First-principles data

Crystal & Symmetry & Functional & Remark & Highest zone-center phonon frequency [cm⁻¹] \\
\hline
LaPdCuZn & R3m & SevenNet-l3i5 (machine-learned potential) & without LO-TO splitting & 200 \\